DFT results

Compound & Space group & Case & measured & Theory & Remark & Result \\
\hline
hexagonal MnSi & P6$_{3}$/mmc & optimized from the NiAs prototype & MnSi (cubic, P213): density = 5.85 g/cm³ (theoretical density) & DFT-PBEsol & - & density 6.093 g/cm³; mean distance to the nearest neighbour 2.363 Å; lattice constant a 2.720 Å; lattice constant c 7.064 Å; shortest distance from Mn to another atom 2.363 Å \\
hexagonal CaGa$_{2}$ & P6/mmm & P6/mmm symmetry prior to optimization & a = 4.323, c = 4.323 Å (AlB2 type) & DFT-PBEsol & doubtful & lattice constant a 4.343 Å; shortest distance from Ga to another atom 2.507 Å \\
hexagonal Li$_{2}$ZrMoO$_{4}$ & P$\bar{6}$m2 & - & - & DFT-PBEsol & - & volume 9.8 Å³/atom \\
monoclinic ordered W$_{0.5}$Mo$_{0.5}$O$_{3}$ & P2$_{1}$ & biaxial ε$_{∥}$ = -2%, (001) plane & - & DFT-PBEsol & doubtful & mean electron effective mass 0.36 m_e \\